Calculated properties

Q: What does PBEsol on HSE06 geometries give for the (Na_Sr + Na_Sr) complex in antiferrodistortive SrTiO3 (charge -1, spin 1/2, about C1 symmetry, nucleus: Sr with 12 O at 2.63 to 2.92 Å, 2.92 Å from the atom with the most spin) (remark: this charge is never the stable one; some of the distortion may be the host's own)?
A: The ⁸⁷Sr quadrupolar coupling constant C_Q is 8.48 MHz and the Voronoi spin population of the atom is -0.002 electrons.

Q: What does HSE06 give for Sr_Hf in monoclinic HfO2 (charge -1, spin 1/2, about C1 symmetry, nucleus: Sr with 7 O at 2.28 to 2.48 Å, part of the defect, 2.38 Å from the atom with the most spin) (remark: this charge is never the stable one)?
A: The ⁸⁷Sr quadrupolar coupling constant C_Q is 78.3 MHz, the quadrupole asymmetry parameter is 0.83, the Voronoi spin population of the atom is 0.018 electrons, the site-projected net spin of s character (PAW sphere) is 0.007 electrons, the local p-channel spin population (PAW-sphere projection) is 0.010 electrons and the atomic d spin population ρ_d (PAW sphere) is 0.009 electrons.

Q: What does r2SCAN on HSE06 geometries give for the (Sr_La + N_O) complex in A-La2O3 (charge +3, spin 1/2, on the O site with 4 La at a mean 2.39 Å, about C1 symmetry, nucleus: Sr with 7 O at 2.42 to 2.86 Å and 1 N at 2.66 Å, part of the defect, 2.66 Å from the atom with the most spin) (remark: the sign means little, as η is near 1)?
A: The ⁸⁷Sr quadrupolar coupling constant C_Q is 25.3 MHz.